{"compound": "ordered In1.5Al0.5S3", "space_group": "Cm, No. 8", "system": "+2.4% shear, axes [100] and [010]", "method": "DD-r2SCANH", "remark": "doubtful: the cells may differ in a second way, such as a distortion that only some of them made, so their differences needn't come from the stated change", "computed band gap [eV]": 2.0}
{"compound": "AgAlS2", "space_group": "R-3m, No. 166", "system": "(0001) biaxial strain, ε = -1%", "method": "WC", "computed band gap [eV]": 1.4, "measured": "unstrained AgAlS2 (chalcopyrite, I-42d): band gap 3.13 eV"}